Q: What does r2SCAN on HSE06 geometries give for substitutional Zn paired with an O interstitial in Si (charge -1, spin 1/2, about Cs symmetry, nucleus: Si with 4 Si at 2.36 to 2.37 Å, 3.87 Å from the atom with the most spin, mean of 2 alike)?
A: The N↑ − N↓ in the atom's Voronoi cell is 0.028 electrons.